Computed values

Ba1 In1 Ni2 (Pmma, orthorhombic)
functional: r2SCAN
5p orbital population per In atom (occupied states): 2.6
normalized first moment of the occupied In 5p projected density of states about E$_F$: -2.12 eV

Ta3Ni2Pt3 (Immm)
functional: r2SCAN
ħω_p: 4.42 eV
√⟨v_F²⟩: 3.74 ×10⁵ m/s
interconnect figure of merit ρλ: 10.6 ×10⁻¹⁶ Ω m²
lowest Drude plasma frequency: 3.32 eV
largest principal value of ω$_p$: 5.71 eV
ρ$_{0λ}$ along the best axis: 6.99 ×10⁻¹⁶ Ω m²